First-principles data

YSc2AlN4 (Cm, #8) ((100) plane strained biaxially by +1.5%) was studied in GGA-PBEsol, where its volume equals 12 Å³/atom.
Within MACE-MPA-0 (machine-learned potential), Sr2ZrNbO6 (P4/mmm, #123) is found to have a volume of 14 Å³/atom.